formula  case  method  remark  result
bare Pt(111)  one impact of a neutral 6.8 eV Xe atom, incident at 45° from the normal, on a line that passes 1.08 Å from Pt at the top and 1.87 Å from Pt at the top, slab at 0 K, depths below the host's highest atom, negative above it  r2SCAN molecular dynamics  one trajectory, not a mean  projectile kinetic energy at 129.6 fs 3.04 eV; projectile kinetic energy at 135.6 fs 2.85 eV; projectile kinetic energy at 193.4 fs 3.88 eV; projectile kinetic energy at 247.1 fs 4.02 eV; projectile kinetic energy at 273.9 fs 3.99 eV; projectile kinetic energy at 327.8 fs 3.92 eV
adsorbate-free W(100)  one impact of a neutral 25 eV He atom, normal impact, in-plane distance from the aim point 1.19 Å for outermost-layer W and 1.11 Å for W at depth 1.5 Å, sample at 0 K, depths referenced to the topmost host atom, negative outward  r2SCAN molecular dynamics  one trajectory, not a mean  projectile kinetic energy at 0.4 fs 24.96 eV; projectile kinetic energy at 2.2 fs 24.86 eV; projectile kinetic energy at 4.1 fs 24.61 eV; projectile kinetic energy at 6 fs 23.89 eV; projectile kinetic energy at 8 fs 20.25 eV; projectile kinetic energy at 10.2 fs 18.08 eV
Si(100)-(2×1) with Br-saturated dimers (1 Br on each dimer Si)  one impact of a neutral 50 eV Ar atom, incident along the normal, aimed at a point 0.1 Å from the highest atom, which is Br, on a line that passes 0.10 Å from Br 2.1 Å above the top and 0.70 Å from Si at the top, slab at 0 K, depths below the host's highest atom, negative above it  r2SCAN molecular dynamics  one trajectory, not a mean  projectile kinetic energy at 43.5 fs 8.24 eV
clean monoclinic HfO$_{2}$($\bar{1}$11) surface  one impact of a neutral 5 eV H atom, incident along the normal, aimed at a point 0.1 Å from the highest Hf atom, on a line that passes 1.69 Å from O at the top and 0.10 Å from Hf 0.9 Å below the top, slab at 0 K, depths below the host's highest atom, negative above it  r2SCAN molecular dynamics  one trajectory, not a mean  projectile kinetic energy at 12.5 fs 4.96 eV; projectile kinetic energy at 14.5 fs 4.96 eV; projectile kinetic energy at 16.5 fs 4.86 eV; projectile kinetic energy at 18.6 fs 4.82 eV